First-principles data

compound, symmetry, case, theory, result
Ba12Cu5In, "Immm, orthorhombic", -, DFT-r2SCAN, computed electronic band gap 0.00 eV
Na3CrTi2S6, "C2/m, monoclinic", -, DFT-r2SCAN, magnitude of the Ti quadrupole coupling constant 6.40 MHz; highest Ti NQR frequency 1.36 MHz
PdCr2Se4, Fd-3m, -, DFT-r2SCAN, electronic density of states at the Fermi level N(EF) 0.45 per eV per atom
C6H14N2O2Si, "P-1, triclinic", -, r2SCAN+rVV10, energy offset between the first and second valence bands 0.10 eV
Tl3ScSb2S6, "C2/m, monoclinic", -, r2SCAN+rVV10, avg. Bader charge (Tl) 0.60 e; avg. Bader charge (Sc) 1.85 e; avg. Bader charge (Sb) 1.31 e; avg. Bader charge (S) -1.04 e
Zr5Ni, "Cm, monoclinic", -, DFT-r2SCAN, shortest Zr–Ni bond length 2.62 angstrom; first-neighbor distance r(Zr–Zr) 3.05 angstrom
CrFeSi, "Cmmm, orthorhombic", -, DFT-r2SCAN, maximum integrated spin magnetization within an atomic sphere 1.87 μB
La2ZnRuO6, R-3, -, DFT-r2SCAN, stiffness matrix element C15 -1.5 GPa
VW2Al, Ama2, -, DFT-r2SCAN, D(EF) with spin-orbit interaction 0.39 per eV per atom; E_coh (SOC) 6.01 eV atom⁻¹
MgHf2In3, "Cmmm, orthorhombic", -, DFT-r2SCAN, bulk modulus B0 90 GPa
Fe3Rh2Pd, "P4/mmm, tetragonal", -, DFT-r2SCAN, "normalized volume derivative of the magnetic moment, (V/M)(dM/dV) 0.26; B 197 GPa"
Ni2Pd5, I4/mmm, -, DFT-r2SCAN, computed electronic band gap 0.00 eV
C10H6Cl4CuF2N2, "P-1, triclinic", -, r2SCAN+rVV10, Vzz at the Cu nucleus -11.8 ×10²¹ V/m²; Cu quadrupolar asymmetry parameter ηQ 0.14; magnitude of the Cu quadrupole coupling constant 62.8 MHz; highest Cu NQR frequency 31.5 MHz
Mg5Pt6Ga, "Immm, orthorhombic", -, DFT-r2SCAN, ε′(633 nm) -7.3; absorptive part ε2 of the complex permittivity for 633 nm light 17
CaCuSi3, "I4mm, tetragonal", -, DFT-r2SCAN, avg. Bader charge (Ca) 1.41 e; avg. Bader charge (Cu) -0.54 e; avg. Bader charge (Si) -0.29 e
Y2Pd5Au5, "C2/m, monoclinic", -, DFT-r2SCAN, rigidity modulus 40.2 GPa; elastic modulus 110 GPa; Poisson's ratio 0.37; density 13.3 g/cc; B 139 GPa; A^U 0.72
BaAg6Ge2, P4/mmm, -, DFT-HSE06, computed electronic band gap 0.00 eV
Mg4Ag3In2, C2/m, -, DFT-r2SCAN, Vzz at the In nucleus -0.55 ×10²¹ V/m²; In quadrupolar asymmetry parameter ηQ 0.71; magnitude of the In quadrupole coupling constant 10.3 MHz; highest In NQR frequency 1.65 MHz
Ni3VTe2Se2, "Cmm2, orthorhombic", -, DFT-r2SCAN, partial DOS of Ni 3d states at EF per eV and Ni atom 0.77; partial DOS of V 3d states at EF per eV and V atom 0.43; partial DOS of Te 5s states at EF per eV and Te atom 0.006; partial DOS of Te 5p states at EF per eV and Te atom 0.37; partial DOS of Se 4p states at EF per eV and Se atom 0.27
C22H18F4I2N2S2, "P-1, triclinic", -, r2SCAN+rVV10, effective electron mass along a direction 10° from [010] 1.7 m_e; electron effective mass along an axis tilted 29 degrees from [10−1] 5.3 m_e; electron effective mass along an axis tilted 22 degrees from [111] 16 m_e
C14H12Cl6Si2, P-1, -, r2SCAN+rVV10, Vzz at the Si nucleus -5.16 ×10²¹ V/m²; Si quadrupolar asymmetry parameter ηQ 0.05
MgZr2S4, "P2/m, monoclinic", -, DFT-r2SCAN, Zr 4d orbital occupancy per atom 2.9; S 3p orbital occupancy per atom 4.8; S 3p-band center vs. EF (occupied states) -4.41 eV
Ti6InAl5, "Immm, orthorhombic", -, DFT-r2SCAN, electronic density of states at the Fermi level N(EF) 0.71 per eV per atom
La2Mg3Sn4, "Cmce, orthorhombic", tin-119 Mössbauer spectra, DFT-r2SCAN, mean IS (vs. CaSnO3 or SnO2) 2.08 mm/s